r²SCAN+rVV10//rev-vdW-DF2 run on Ru(chd) adsorbed on Ru(10-15) precovered with 11.8 O per nm², 1.35 nm² cell, chd: 1,3-cyclohexadiene (remark: the same calculation in rev-vdW-DF2 missed its lab check on clean surfaces; the layer rearranges into a higher form than its reference, and a lower one may exist; the search may have missed a lower arrangement of the layer) finished: E_f [reference phases: Ru(s), CH4(g), H2(g)] = 5.81 eV